DFT results

NiZnSi in P4/nmm was studied in DFT (r2SCAN), where its nearest-neighbour bond length d(Ni–Si) equals 2.34 angstrom and its nearest-neighbour bond length d(Zn–Si) equals 2.44 angstrom.